DFT results

Calculations on a Ga atom (bonded to 6 O; 3.05 Å from the defect) at an O vacancy holding one H (charge +1; as H on metal; the missing O was bonded to 3 Ga; nearest metals Ga at 1.9 Å, Ga at 2.1 Å, Ga at 2.1 Å, Ga at 3.0 Å and Ga at 3.2 Å) in a-Ga2O3 with LAK on r²SCAN geometries (remark: such values missed their lab check; a learned potential made the glass) yield a C_Q (e²qQ/h) of ⁷¹Ga of 13.5 MHz.
Calculations on a Ga atom (bonded to 4 O; 2.79 Å from the defect) at interstitial H (charge -1; as a hydroxyl; nearest metals Ga at 2.5 Å, Ga at 2.8 Å, Ga at 2.8 Å, Ga at 2.8 Å and Zn at 3.2 Å) in gallium zinc oxide (amorphous, 5 Ga per 1 Zn) with LAK on r²SCAN geometries (remark: such values missed their lab check; a learned potential made the glass; metals trap two of the electrons) yield a C_Q (e²qQ/h) of ⁷¹Ga of 12.7 MHz.
With LAK on r²SCAN geometries, we obtain for a Ga atom (bonded to 4 O; 2.86 Å from the defect) at an O vacancy (charge +2; the missing O was bonded to 2 In and 1 Ga; nearest metals Ga at 2.1 Å, In at 2.2 Å, In at 2.4 Å, Ga at 2.9 Å and Ga at 3.4 Å) in indium gallium oxide (amorphous, 1 In per 2 Ga) (remark: such values missed their lab check; a learned potential made the glass) a C_Q (e²qQ/h) of ⁷¹Ga of -14.3 MHz.
Calculations on a Ga atom (bonded to 5 O; to 4 O without the defect; 3.46 Å from the defect) at an O vacancy holding one H (charge -1; as H on metal; the missing O was bonded to 1 In, 1 Ga and 2 Zn; nearest metals In at 2.0 Å, Zn at 2.0 Å, Zn at 2.1 Å, Ga at 2.2 Å and Zn at 3.4 Å) in amorphous 1:1:2 indium-gallium-zinc oxide with HSE06 on r²SCAN geometries (remark: such values missed their lab check; a learned potential made the glass; metals trap two of the electrons, and in HSE06 such forms are almost never as stable as charge +1) yield a C_Q (e²qQ/h) of ⁷¹Ga of 13.3 MHz.